Compound	Case	Theory	Remark	Isotropic ¹⁷O hyperfine constant a_iso [MHz]	Smallest-magnitude principal value of the ¹⁷O hyperfine tensor [MHz]	Intermediate-magnitude principal value of the ¹⁷O hyperfine tensor [MHz]	Principal ¹⁷O hyperfine coupling constant of largest magnitude [MHz]
low-density amorphous InGaZnO4 (5.24 g/cm³)	O atom (neighbours Zn at 1.95 Å (which has 4 O), Zn at 1.97 Å (4 O), In at 2.12 Å (6 O), In at 2.37 Å (6 O); 2.49 Å from the defect) at interstitial H (charge 0; as H on metal; nearest metals Zn at 1.8 Å, In at 2.4 Å, Zn at 2.6 Å, In at 2.7 Å and Zn at 2.8 Å)	DFT-r2SCAN	a learned potential made the glass; the structure isn't a minimum in HSE06; this form is never the stable one in HSE06	-33.1	-15.4	-15.7	-68.1
a-In–Ga–Zn–O with cation ratio In:Ga:Zn = 1:4:1	O atom (neighbours Ga at 1.84 Å (which has 4 O), Ga at 1.89 Å (3 O), Zn at 2.14 Å (4 O), Zn at 2.24 Å (5 O); 5.15 Å from the defect) at an O vacancy holding one H (charge 0; as H on metal; the missing O was bonded to 1 In and 3 Ga; nearest metals Ga at 1.8 Å, Ga at 2.0 Å, Ga at 2.4 Å, In at 2.5 Å and Ga at 3.3 Å)	LAK on r2SCAN geometries	not checked against measurements; a learned potential made the glass; this form is never the stable one in HSE06	-39.4	-28.8	-29.0	-60.2
amorphous In-Ga-Zn oxide (In:Ga:Zn = 1:2:1)	O atom (neighbours Zn at 1.97 Å (which has 4 O), Ga at 1.99 Å (3 O), In at 2.11 Å (6 O), In at 2.43 Å (6 O); 3.01 Å from the defect) at an O vacancy (charge +1; the missing O was bonded to 3 Ga; nearest metals Ga at 1.7 Å, Ga at 2.7 Å, Ga at 3.2 Å, Zn at 3.3 Å and Zn at 3.4 Å)	LAK on r2SCAN geometries	not checked against measurements; a learned potential made the glass; this form is never the stable one in HSE06	-92.0	-83.0	-83.0	-109
amorphous In-Ga oxide (In:Ga = 1:5)	O atom (neighbours Ga at 1.84 Å (which has 4 O), Ga at 1.85 Å (4 O), Ga at 1.96 Å (5 O); H at 2.12 Å; 2.12 Å from the defect) at interstitial H (charge 0; as unbonded H; nearest metals Ga at 2.2 Å, Ga at 2.9 Å, Ga at 3.0 Å, Ga at 3.1 Å and Ga at 3.1 Å)	LAK on r2SCAN geometries	a learned potential made the glass; this form is never the stable one in HSE06	-61.6	-44.0	-44.3	-96.7
amorphous Ga2O3	O atom (neighbours Ga at 1.85 Å (which has 3 O), Ga at 1.89 Å (5 O), Ga at 1.99 Å (5 O); 5.03 Å from the defect) at an O vacancy holding two H (charge +1; as one H on metal and a hydroxyl; the missing O was bonded to 3 Ga; nearest metals Ga at 2.0 Å, Ga at 2.2 Å, Ga at 2.6 Å, Ga at 2.7 Å and Ga at 2.9 Å)	DFT-r2SCAN	not checked against measurements; a learned potential made the glass; this form is never the stable one in HSE06	-66.5	-56.2	-57.2	-86.2
a-In–Ga–Zn–O with cation ratio In:Ga:Zn = 1:1:4	O atom (neighbours Zn at 1.96 Å (which has 4 O), Zn at 2.01 Å (4 O), In at 2.10 Å (5 O), In at 2.23 Å (5 O); 2.5 Å from the defect) at interstitial H (charge 0; as H on metal; nearest metals Zn at 1.8 Å, Zn at 2.0 Å, In at 2.4 Å, Zn at 2.6 Å and In at 3.0 Å)	HSE06 on r2SCAN geometries	a learned potential made the glass; the structure isn't a minimum in HSE06; this form is never the stable one in HSE06	-22.9	-10.9	-11.4	-46.3